First-principles data

Q: What does r2SCAN give for the (110) ScZr3N surface in Pm-3m (terminated by half a layer of ScZrN over 2 Zr)?
A: The E_surf is 1.93 J/m^2.

Q: What does r2SCAN give for the (001) surface of CaPtIn in Pnma (ending in Ca over Pt)?
A: The E_surf is 1.07 J/m^2.